Computed values

MgZnO2 (C2/m) by r2SCAN → atomic volume 10 Å³/atom